First-principles data

* amorphous indium gallium oxide with an atomic In:Ga ratio of 1:1, O atom (bonded to 3 In at 2.06 to 2.14 Å), melt-quench model no. 4, without defects: r2SCAN meta-GGA (remark: such values missed their lab check; a learned potential made the glass) C_Q(¹⁷O) 4.04 MHz, quadrupolar asymmetry 0.07
* a-InGaZnO4 at a low density of 4.75 g/cm³, O atom (bonded to 2 In, 1 Ga and 1 Zn at 1.92 to 2.29 Å), melt-quench model no. 1, without defects: LAK on r²SCAN geometries (remark: such values missed their lab check; a learned potential made the glass) C_Q(¹⁷O) -2.34 MHz
* amorphous multicomponent oxide with In, Ga and Zn cations in a mole ratio of 2:1:2, O atom (bonded to 2 In and 1 Zn; to 3 In and 1 Zn without the defect; 2.40 Å from the defect) at an O vacancy holding one H (charge -1; as H on metal; the missing O was bonded to 3 In and 1 Ga; nearest metals Ga at 1.6 Å, In at 2.2 Å, In at 2.4 Å, In at 2.5 Å and Ga at 3.4 Å): r2SCAN meta-GGA (remark: such values missed their lab check; a learned potential made the glass; it may ionize in a larger cell; metals trap two of the electrons, and in HSE06 such forms are almost never as stable as charge +1; includes a lasting rearrangement of the glass) C_Q(¹⁷O) 5.05 MHz, quadrupolar asymmetry 0.60
* amorphous indium zinc oxide with an atomic In:Zn ratio of 1:1, O atom (bonded to 3 In and 1 Zn; 2.70 Å from the defect) at an O vacancy holding one H (charge +1; as H on metal; the missing O was bonded to 3 In and 1 Zn; nearest metals Zn at 2.0 Å, In at 2.2 Å, In at 2.2 Å, In at 2.7 Å and Zn at 3.3 Å): LAK on r²SCAN geometries (remark: such values missed their lab check; a learned potential made the glass; the sign means little, as η is near 1) C_Q(¹⁷O) 1.35 MHz
* amorphous multicomponent oxide with In, Ga and Zn cations in a mole ratio of 1:1:4, O atom (bonded to 1 Ga and 3 Zn; 3.60 Å from the defect) at interstitial H (charge -1; as a hydroxyl; nearest metals Zn at 2.4 Å, Zn at 2.5 Å, Ga at 2.5 Å, Ga at 2.8 Å and In at 3.2 Å): r2SCAN meta-GGA (remark: such values missed their lab check; a learned potential made the glass; it may ionize in a larger cell; metals trap two of the electrons, and in HSE06 such forms are almost never as stable as charge +1; includes a lasting rearrangement of the glass) C_Q(¹⁷O) -2.21 MHz, quadrupolar asymmetry 0.35
* amorphous multicomponent oxide with In, Ga and Zn cations in a mole ratio of 1:3:2, O atom (bonded to 1 In and 2 Ga; 2.96 Å from the defect) at interstitial H (charge -1; as H on metal; nearest metals In at 1.8 Å, Zn at 2.0 Å, In at 2.8 Å, Ga at 2.9 Å and Zn at 3.2 Å): r2SCAN meta-GGA (remark: such values missed their lab check; a learned potential made the glass; usually not the lowest form at this charge) C_Q(¹⁷O) 5.06 MHz, quadrupolar asymmetry 0.39
* amorphous In-Ga oxide (In:Ga = 3:1), O atom (bonded to 1 In and 2 Ga; 2.49 Å from the defect) at interstitial H (charge +1; as a hydroxyl; nearest metals In at 2.6 Å, In at 2.6 Å, Ga at 2.8 Å, In at 2.8 Å and In at 3.2 Å): LAK on r²SCAN geometries (remark: such values missed their lab check; a learned potential made the glass; includes a lasting rearrangement of the glass) C_Q(¹⁷O) 5.38 MHz
* amorphous multicomponent oxide with In, Ga and Zn cations in a mole ratio of 2:1:1, O atom (bonded to 1 In, 1 Ga and 2 Zn; 3.17 Å from the defect) at an O vacancy holding one H (charge +1; as H on metal; the missing O was bonded to 1 In and 2 Ga; nearest metals In at 1.9 Å, Ga at 2.4 Å, Ga at 2.7 Å, Zn at 3.2 Å and Zn at 3.3 Å): r2SCAN meta-GGA (remark: such values missed their lab check; a learned potential made the glass) C_Q(¹⁷O) 2.91 MHz, quadrupolar asymmetry 0.34
* amorphous indium zinc oxide with an atomic In:Zn ratio of 1:3, O atom (bonded to 5 Zn; to 4 Zn without the defect; 3.79 Å from the defect) at an O vacancy holding one H (charge -1; as H on metal; the missing O was bonded to 1 In and 3 Zn; nearest metals Zn at 1.5 Å, Zn at 1.8 Å, In at 2.0 Å, Zn at 2.5 Å and Zn at 3.1 Å): r2SCAN meta-GGA (remark: such values missed their lab check; a learned potential made the glass; it may ionize in a larger cell; metals trap two of the electrons, and in HSE06 such forms are almost never as stable as charge +1) C_Q(¹⁷O) 1.92 MHz, quadrupolar asymmetry 0.87
* amorphous In-Ga-Zn oxide (In:Ga:Zn = 1:1:2), O atom (bonded to 1 In and 3 Zn; 3.91 Å from the defect) at an O vacancy holding two H (charge +2; as one H on metal and a hydroxyl; the missing O was bonded to 2 In and 2 Zn; nearest metals In at 2.0 Å, Zn at 2.5 Å, In at 2.8 Å, Zn at 3.1 Å and Zn at 3.5 Å): r2SCAN meta-GGA (remark: such values missed their lab check; a learned potential made the glass) C_Q(¹⁷O) -2.60 MHz, quadrupolar asymmetry 0.43
* amorphous gallium zinc oxide with an atomic Ga:Zn ratio of 1:2, O atom (bonded to 2 Ga and 1 Zn; 3.80 Å from the defect) at an O vacancy (charge +2; the missing O was bonded to 1 Ga and 2 Zn; nearest metals Zn at 2.5 Å, Zn at 2.5 Å, Ga at 2.9 Å, Ga at 3.1 Å and Ga at 3.4 Å): LAK on r²SCAN geometries (remark: such values missed their lab check; a learned potential made the glass; includes a lasting rearrangement of the glass) C_Q(¹⁷O) 5.31 MHz
* amorphous In-Ga-Zn oxide (In:Ga:Zn = 4:1:1), O atom (bonded to 3 In; 3.72 Å from the defect) at interstitial H (charge +1; as a hydroxyl; nearest metals Ga at 2.4 Å, In at 2.7 Å, In at 2.7 Å, Ga at 2.9 Å and Ga at 3.1 Å): HSE06 on r²SCAN geometries (remark: such values missed their lab check; a learned potential made the glass; the sign means little, as η is near 1) C_Q(¹⁷O) -5.14 MHz